Simulation summary

Task: estimate the r2SCAN+rVV10 result for In4AsP3 (space group P-43m).
Answer: As 4p-band center vs. VBM (occupied states) -2.38 eV, 3p orbital population per P atom (occupied states) 3.8 and P 3p-band center vs. VBM (occupied states) -2.64 eV

Q: What does r2SCAN+rVV10 give for BaCeAgSe3 (space group Cmcm)?
A: The Ce 4f-band center vs. VBM (occupied states) is -0.24 eV, the 4p orbital population per Se atom (occupied states) is 4.9 and the Se 4p-band center vs. VBM (occupied states) is -2.93 eV.

Task: estimate the r2SCAN+U+rVV10 result for MnGa2Br2Cl6 (space group C2/m).
Answer: Br 4p-band center vs. VBM (occupied states) -0.84 eV, 3p orbital population per Cl atom (occupied states) 5.4 and Cl 3p-band center vs. VBM (occupied states) -2.26 eV

Q: What does r2SCAN+rVV10 give for NaTlHg2Cl8 (space group P-1)?
A: The Cl 3p-band center vs. VBM (occupied states) is -1.49 eV.

Task: estimate the r²SCAN result for LiAg2US4 (space group P2/m).
Answer: S 3p-band center vs. VBM (occupied states) -3.09 eV

Task: estimate the r2SCAN+rVV10 result for Cs2KAlSb2 (space group Ibam).
Answer: Sb 5s-band center vs. VBM (occupied states) -8.19 eV, 5p orbital population per Sb atom (occupied states) 4.3 and Sb 5p-band center vs. VBM (occupied states) -1.23 eV

Task: estimate the r2SCAN+rVV10 result for Cs3LiPa3Se8 (space group R-3m).
Answer: Se 4p-band center vs. VBM (occupied states) -2.96 eV

Q: What does r2SCAN+rVV10 give for KCeZnTe3 (space group Cmcm)?
A: The Zn 3d-band center vs. VBM (occupied states) is -7.46 eV, the 5s orbital population per Te atom (occupied states) is 1.8, the Te 5s-band center vs. VBM (occupied states) is -10.94 eV, the 5p orbital population per Te atom (occupied states) is 4.8 and the Te 5p-band center vs. VBM (occupied states) is -2.33 eV.

Task: estimate the r2SCAN+rVV10 result for Cs2Ge2Se5 (space group C2/c).
Answer: Se 4p-band center vs. VBM (occupied states) -1.76 eV

Q: What does r2SCAN+rVV10 give for Pb2I3Cl (space group P-3m1)?
A: The Cl 3p-band center vs. VBM (occupied states) is -2.49 eV.

Q: What does r2SCAN+rVV10 give for Na3Tl4AgI8 (space group R-3m)?
A: The I 5p-band center vs. VBM (occupied states) is -1.84 eV.

Task: estimate the r2SCAN+rVV10 result for La3AuS6 (space group P-1).
Answer: S 3p-band center vs. VBM (occupied states) -1.73 eV